DFT results

Compound; Case; Method; Remark; Result
Gd/F co-substituted polar orthorhombic Hf₀.₅Zr₀.₅O₂, Gd at 3.12% of the cation sublattice and F at 1.56% of the anion sublattice; stress-free, one quasi-random Zr16Hf15GdO63F cell, uniform polarization reversal with oxygen crossing the cation planes, through Pbcm; r2SCAN+rVV10; not checked against measurements; "switching barrier 143.3 meV per formula unit; energy of the reversed state relative to the start, with the dopants left in place 0.5 meV per formula unit; spontaneous polarization (half the charge switched along c) 66.0 μC/cm²"
orthorhombic Pca2_1 ZrO₂ doped with Si on 6.25% of the cation sites, with uncompensated vacancies on 3.12% of the O sites; stress-free, one quasi-random Zr30Si2O62 cell, uniform polarization reversal with oxygen crossing the cation planes, through Pbcm; PBEsol; not checked against measurements; "switching barrier 177.1 meV per formula unit; energy of the reversed state relative to the start, with the dopants left in place 39.5 meV per formula unit; spontaneous polarization (half the charge switched along c) 74.4 μC/cm²"
wurtzite AlN alloyed with Sc at 33.3% of the cation sites; (0001) film at -1% biaxial strain, one quasi-random Al32Sc16N48 cell, lowest unconstrained path found for polarization reversal in 48 formula units; LDA; not checked against measurements; switching barrier 67.3 meV per formula unit
ZrO₂:Ce in the polar orthorhombic phase at 6.25% cation substitution, the dopants filling adjacent (010) cation planes in turn; stress-free, Zr30Ce2O64 cell, uniform polarization reversal with oxygen crossing the cation planes, through Pbcm; LDA; not checked against measurements; "switching barrier 133.8 meV per formula unit; energy of the reversed state relative to the start, with the dopants left in place -0.2 meV per formula unit; spontaneous polarization (half the charge switched along c) 67.9 μC/cm²"
polar Pca2₁ phase of ZrO₂ with 3.12 cat.% Ca and compensating vacancies on 1.56% of O sites; (001) film at -2% biaxial strain, one quasi-random Zr31CaO63 cell, uniform polarization reversal through the tetragonal structure; HSE06 on r2SCAN+rVV10 geometries; not checked against measurements; switching barrier 32.4 meV per formula unit
Pca2₁ ZrO₂ with Sc on 12.5% and Ta on 12.5% of the cation sites; stress-free, one quasi-random Zr24Sc4Ta4O64 cell, uniform polarization reversal through the tetragonal structure; PBEsol; not checked against measurements; "switching barrier 51.0 meV per formula unit; energy of the reversed state relative to the start, with the dopants left in place -0.3 meV per formula unit; spontaneous polarization (half the charge switched along c) 54.9 μC/cm²"
orthorhombic Pca2_1 HfO₂ with Al and Ge on 12.5% and 6.25% of the cation sites and compensating V_O on 3.12% of the O sites; stress-free, one quasi-random Hf26Al4Ge2O62 cell, uniform polarization reversal through the tetragonal structure; HSE06 on r2SCAN+rVV10 geometries; "not checked against measurements; the polar phase is strongly distorted; the tetragonal structure is distorted"; switching barrier 36.0 meV per formula unit
wurtzite-type GaN with scandium on 41.7% of the cation sites, segregated to every second (0001) plane; stress-free, Ga28Sc20N48 cell, lowest unconstrained path found for polarization reversal in 48 formula units; LDA; not checked against measurements; switching barrier 73.5 meV per formula unit
polar Pca2₁ phase of ZrO₂ with 6.25 cat.% Sc and compensating vacancies on 1.56% of O sites; (111) film at 0% biaxial strain, one quasi-random Zr30Sc2O63 cell, lowest unconstrained path found for polarization reversal in 32 formula units; r2SCAN+rVV10; "not checked against measurements; its saddle is one of uniform reversal"; switching barrier 28.2 meV per formula unit
Pca2₁ ZrO₂ with Y on 6.25% and Ta on 6.25% of the cation sites; stress-free, one quasi-random Zr28Y2Ta2O64 cell, lowest unconstrained path found for polarization reversal in 32 formula units; r2SCAN+rVV10; not checked against measurements; switching barrier 31.6 meV per formula unit
polar Pca2₁ phase of ZrO₂ with 6.25 cat.% La and compensating vacancies on 1.56% of O sites; stress-free, one quasi-random Zr30La2O63 cell, uniform polarization reversal with the polar and spacer layers swapping roles; r2SCAN+rVV10; not checked against measurements; "switching barrier 36.9 meV per formula unit; energy of the reversed state relative to the start, with the dopants left in place 27.3 meV per formula unit; spontaneous polarization (half the charge switched along c) 45.2 μC/cm²"
polar orthorhombic ZrO₂ with Ti substituting for 6.25% of the cations; (111) film at +1% biaxial strain, one quasi-random Zr30Ti2O64 cell, uniform polarization reversal through the tetragonal structure; r2SCAN+rVV10; not checked against measurements; "switching barrier 37.7 meV per formula unit; energy of the reversed state relative to the start, with the dopants left in place 5.4 meV per formula unit; spontaneous polarization (half the charge switched along c) 48.9 μC/cm²; spontaneous polarization (normal to the film) 28.3 μC/cm²"